Calculated properties

- NbWS$_{4}$ (P-6m2), (0001) plane strained biaxially by -1%: LDA density of states N(E) averaged over approximately E$_{F}$ ± 0.2 eV 0.407 states/eV per atom, E(ε) − E(0) 3.357 meV/atom, avg. in-plane stress (+ = tension) -2.935 GPa
- TaMo3C4 (Pm-3m): PBE (remark: doubtful) density of states N(E) averaged over approximately E$_{F}$ ± 0.2 eV 0.573 states/eV per atom, C11 673.4 GPa
- copper(II) sulfide (CuS) (P6$_{3}$mc): PBE density of states N(E) averaged over approximately E$_{F}$ ± 0.2 eV 0.855 states/eV per atom
- B2 TaRu (Pm-3m): PW91 density of states N(E) averaged over approximately E$_{F}$ ± 0.2 eV 1.486 states/eV per atom
- CoPtNi$_{2}$Al$_{4}$ (I4/mmm): PBE density of states N(E) averaged over approximately E$_{F}$ ± 0.2 eV 0.505 states/eV per atom, electron spin polarization in an energy window around E$_{F}$ -21.53 %, maximum local spin moment 0.829 Bohr magnetons
- TaN (P-6m2), on the lattice of VN: LDA+SOC density of states N(E) averaged over approximately E$_{F}$ ± 0.2 eV 0.094 states/eV per atom
- Sn$_{2}$CGe (P-6m2): LDA density of states N(E) averaged over approximately E$_{F}$ ± 0.2 eV 0.694 states/eV per atom, C11 78.17 GPa, C12 126.2 GPa, C13 34.12 GPa, C33 51.28 GPa, C44 -3.80 GPa
- Ru$_{3}$Co$_{2}$Al$_{5}$ (C2/m): PBEsol density of states N(E) averaged over approximately E$_{F}$ ± 0.2 eV 0.636 states/eV per atom
- RuRhAl2 (Fm-3m), on the lattice of RuCoAl2: MS2 density of states N(E) averaged over approximately E$_{F}$ ± 0.2 eV 0.232 states/eV per atom, Fermi-surface average of v$_{F}$ 9.556 10⁵ m/s
- Co2PCl (P-4m2): PBE density of states N(E) averaged over approximately E$_{F}$ ± 0.2 eV 1.170 states/eV per atom, Fermi-surface average of v$_{F}$ 1.489 10⁵ m/s, electron spin polarization in an energy window around E$_{F}$ -63.29 %, maximum local spin moment 0.886 Bohr magnetons
- K$_{2}$Br$_{3}$ (R-3c), under 6 GPa: r2SCAN (remark: doubtful) density of states N(E) averaged over approximately E$_{F}$ ± 0.2 eV 0.510 states/eV per atom
- Si$_{5}$C (I-4m2), -2% uniaxial deformation along [001]: r2SCAN density of states N(E) averaged over approximately E$_{F}$ ± 0.2 eV 0.030 states/eV per atom
- Ag$_{3}$In$_{3}$SnSb (Pm): PBE+SOC density of states N(E) averaged over approximately E$_{F}$ ± 0.2 eV 0.376 states/eV per atom
- Pb4C3Ge (Amm2): PBE+D3 density of states N(E) averaged over approximately E$_{F}$ ± 0.2 eV 0.192 states/eV per atom
- BaCaNb$_{2}$O$_{6}$ (Pmm2): PBE density of states N(E) averaged over approximately E$_{F}$ ± 0.2 eV 0.245 states/eV per atom
- TiNbH$_{4}$ (R-3m): PBEsol density of states N(E) averaged over approximately E$_{F}$ ± 0.2 eV 0.376 states/eV per atom
- bismuth antimonate (BiSbO$_{4}$) (P-4m2), under 4 GPa: PBE+D3 (remark: doubtful) density of states N(E) averaged over approximately E$_{F}$ ± 0.2 eV 0.225 states/eV per atom
- WMo3N4 (P-6m2): revPBE density of states N(E) averaged over approximately E$_{F}$ ± 0.2 eV 0.361 states/eV per atom
- Fe2P-type palladium silicide, (0001) plane strained biaxially by -1%: PBEsol density of states N(E) averaged over approximately E$_{F}$ ± 0.2 eV 0.202 states/eV per atom
- lanthanum cobaltite (LaCoO$_{3}$) (R-3c): PBEsol (remark: doubtful) density of states N(E) averaged over approximately E$_{F}$ ± 0.2 eV 0.477 states/eV per atom
- ZrRh (Pm-3m): LDA (remark: doubtful) density of states N(E) averaged over approximately E$_{F}$ ± 0.2 eV 1.058 states/eV per atom, Fermi-surface average of v$_{F}$ 4.761 10⁵ m/s
- Hf$_{3}$N$_{2}$S$_{3}$ (P-62m): PBE density of states N(E) averaged over approximately E$_{F}$ ± 0.2 eV 0.179 states/eV per atom
- GeGa$_{2}$Te$_{4}$ (R-3m), under 3 GPa: rSCAN density of states N(E) averaged over approximately E$_{F}$ ± 0.2 eV 0.432 states/eV per atom
- ZrTiSi2 (Pmc21), +1% uniaxial strain along [001]: PBEsol density of states N(E) averaged over approximately E$_{F}$ ± 0.2 eV 0.299 states/eV per atom, E(ε) − E(0) 0.833 meV/atom, tension-positive uniaxial stress 1.721 GPa
- LaCu$_{2}$PS$_{2}$ (I4/mmm): PBE density of states N(E) averaged over approximately E$_{F}$ ± 0.2 eV 1.325 states/eV per atom
- B2 MgSc (Pm-3m): PBE density of states N(E) averaged over approximately E$_{F}$ ± 0.2 eV 1.222 states/eV per atom, Fermi-surface average of v$_{F}$ 3.203 10⁵ m/s, G$_{H}$ 29.83 GPa, E$_{VRH}$ 74.53 GPa, C11 63.66 GPa, C12 42.50 GPa
- MgVHg$_{6}$ (P-6m2): PBEsol density of states N(E) averaged over approximately E$_{F}$ ± 0.2 eV 0.653 states/eV per atom, electron spin polarization in an energy window around E$_{F}$ 39.51 %, maximum local spin moment 2.783 Bohr magnetons
- B2 BeNi: LAK density of states N(E) averaged over approximately E$_{F}$ ± 0.2 eV 0.447 states/eV per atom, Fermi-surface average of v$_{F}$ 4.451 10⁵ m/s
- SnSi$_{2}$CGe$_{2}$ (Imm2): PBEsol+D3 (remark: doubtful: the k-mesh, or the interpolation on it, may be too coarse) density of states N(E) averaged over approximately E$_{F}$ ± 0.2 eV 0.237 states/eV per atom
- SnSi$_{4}$CGe$_{4}$ (Imm2): GFN1-xTB (tight binding) density of states N(E) averaged over approximately E$_{F}$ ± 0.2 eV 0.100 states/eV per atom
- D03 Fe3Ga (Fm-3m), on the lattice of Fe3Si: r2SCAN density of states N(E) averaged over approximately E$_{F}$ ± 0.2 eV 0.896 states/eV per atom, Fermi-surface average of v$_{F}$ 3.069 10⁵ m/s, electron spin polarization in an energy window around E$_{F}$ -60.61 %, maximum local spin moment 2.479 Bohr magnetons [observed: unstrained Fe3Ga (Fm-3m): ordered moment = 2.18 μB (for Fe, 298 K, site D)]
- MoRu$_{2}$ (Fd-3m): r2SCAN density of states N(E) averaged over approximately E$_{F}$ ± 0.2 eV 1.317 states/eV per atom